Calculated properties

Fe2 Ge1 Si1 Y1 (I4mm, no. 107) | mBEEF (remark: doubtful: it relaxed to a cell whose proportions differ from the given one's by over 8%) | net moment 1.01 μB per atom